Simulation summary

A Cl atom (bonded to Si) of intact adsorbed SiMe2Cl2 on bare Ir(111) surface (surface coverage 0.98 nm⁻²) was studied in r2SCAN ΔSCF on r2SCAN+rVV10 geometries (remark: not checked against measurements; at best metastable, as a reacted form is lower), where its initial-state part of the Cl 2p3/2 shift (relative to Cl bonded to Si in gaseous SiMe2Cl2, after adding the adsorbate-free surface's work function) equals 0.98 eV.

Within ωB97M-V/SMD//B3LYP-D4, the aqueous reaction SiF2(OH)(CH3) + S(O)2(OH)(OOH) → SiF2(OH)(OCH3) + H2SO4 (undissociated molecules at 1 mol/L in pure water, no explicit solvent) (remark: checked against only a few measurements) is found to have a ΔG_rxn at 25 °C of -337.3 kJ/mol and an electronic reaction energy of -342.7 kJ/mol.

Within HSE06 ΔSCF on r2SCAN+rVV10 geometries, an Al atom (bonded to O and 2 C, and to O of the surface) of intact adsorbed AlMe2(OiPr) on hydroxylated monoclinic ZrO2(-111), with 4.5 bridging OH per nm² (coverage 0.75 per nm²) (remark: not checked against measurements; a bond of the surface opens) is found to have an Al 2p3/2 CLS (ref. Al bonded to O and 2 C in gas-phase DMAI) of -1.63 eV.

Within HSE, Pd on Sn's site in rutile SnO2 [P42/mnm] (net spin 0 μB at charge 0 and 1 μB at charge -1) is found to have a configuration coordinate displacement ΔQ for the 0/-1 transition of 1.64 amu^½ Å and a maximum atomic displacement between charge states 0 and -1 of 0.19 Å.

Within HSE, Re on Si's site in alpha-quartz SiO2 [P3221] (charge +1, spin 1, about C2 symmetry, nucleus: Si with 4 O at 1.59 to 1.66 Å, 3.24 Å from the atom with the most spin, mean of 2 alike) (remark: the isotropic part lacks core polarization) is found to have a ²⁹Si a_iso of -7.92 MHz and an anisotropic HF interaction constant b for ²⁹Si (defined by A∥ = a + 2b) of -1.03 MHz.

Within HISS, interstitial H near the β-Ga2O3(-201)/a-SiO2 interface (5.2 Å into the β-Ga2O3 from interface 2, bonded to 1 O at charge +1, bonded to 2 Ga at charge -1) (remark: one site in one model; one charge is only metastable; the H stays a proton, with its electrons on the stack's own atoms; its depth differs with its charge; the same calculation in HSE06 missed its lab check) is found to have a (+1/0) charge transition level above the VBM of β-Ga2O3 of 5.61 eV.

Within HSE06 on r2SCAN geometries, a Zn atom (bonded to 4 O; 2.75 Å from the defect) at an O vacancy (charge +2; the missing O was bonded to 2 In and 2 Zn; nearest metals In at 2.1 Å, Zn at 2.4 Å, In at 2.5 Å, Zn at 2.7 Å and Zn at 2.9 Å) in amorphous In-Ga-Zn-O (In:Ga:Zn = 5:1:3) (remark: such values missed their lab check; a learned potential made the glass; includes a lasting rearrangement of the glass) is found to have a ⁶⁷Zn NQCC (C_Q) of 29.6 MHz.

Within r2SCAN molecular dynamics, the Hf knock-on in HfO2 (monoclinic P2_1/c baddeleyite structure with a < b < c and β = 99°, CN = 7 (O), 192-atom cell, 0 K, knock-on direction [-1 -0.09 0.02], 47° off aiming at a bonded neighbour, line of flight 0.8 Å from the O atom 3.5 Å in front, one MD trajectory after a 51.4 eV recoil) is found to have a potential energy relative to the perfect crystal at 92.08 fs of 31.81 eV, a potential energy relative to the perfect crystal at 137.9 fs of 32.33 eV, a potential energy relative to the perfect crystal at 207.88 fs of 29.82 eV, a potential energy relative to the perfect crystal at 308.63 fs of 27.65 eV, a potential energy relative to the perfect crystal at 462.38 fs of 23.33 eV and a potential energy relative to the perfect crystal at 694.87 fs of 19.48 eV.